When IrZrSi (No. 189) is calculated with DFT (r2SCAN), the D_calc is 10.80 g/cc, the ΔE vs. competing phases is 36 meV atom⁻¹, the cohesive energy is 6.99 eV atom⁻¹ and the DOS at E_F is 0.46 per eV per atom.